First-principles data

ZnInGaO4 in R3m, Si on In's site; DD-RSH-CAM; r_min(Si–O), charge state q = +1: 1.85 Å; off-centre displacement of the Si atom at charge +1: 0.01 Å